First-principles data

## Zn3P2S8 [P-4n2], element: S
r²SCAN, initial state alone results
mean initial-state EB(S 2p3/2): 160.52 eV
range of initial-state S 2p3/2 binding energies across sites: 0.53 eV

## BiHg4S2Cl5 [P21]
r²SCAN+rVV10 results
formation energy from the elements: -0.76 eV per atom

## Sc8N5 [R-3m]
r²SCAN+rVV10 results
total magnetic moment per atom: 0.00 μB/atom

## Ni3Er2Si5 [Ibam]
DFT (r2SCAN) results
remark: 4f moments left out
total magnetic moment per atom: 0.00 μB/atom

## niobium trisulphide-I [P-1], scheme: MBD-FI, parts: layers
HSE06 without dispersion (on r²SCAN+D4's structures) results
HSE06 exfoliation energy without dispersion correction: -2.4 meV/Å^2

## Ba2Si5N8 [Pmn21]
DFT (r2SCAN) results
mass density: 4.63 g/cm3
formation energy with respect to competing phases: -18 meV per atom
E_coh: 5.75 eV per atom

## Pd3Se4 [Fd-3m], compare: mixture
PBEsol against the same mixture relaxed again results
PBEsol decomposition energy ΔE_decomp (compound minus competing-phase mixture): 22 meV per atom

## guanajuatite (dibismuth triselenide)
r²SCAN+D4 results
rigidity modulus: 12 GPa
modulus of elasticity in tension: 31 GPa
experiment: Bi2Se3 (R-3m): Young's modulus 70 GPa (film, on c-plane sapphire, approximate, Berkovich nanoindentation)

## Ag16Hg8CoSn7Se8S24 [Cm]
r²SCAN+rVV10 results
formation energy from the elements: -0.26 eV per atom

## TcSi7O16 [P1]
DFT (r2SCAN) results
formation energy from the elements: -2.71 eV per atom

## B35 SnCo
DFT (r2SCAN) results
site magnetic moment (max.): 1.13 μB
magnetisation μ0M: 0.00 T
absolute spin polarisation at the Fermi level: 0.00 %
lowest energy among non-FM spin configurations, referenced to FM: -32 meV per magnetic atom

## LiScO2 [I41/amd], (101) surface
DFT (r2SCAN) results
surface formation energy: 1.05 J m-2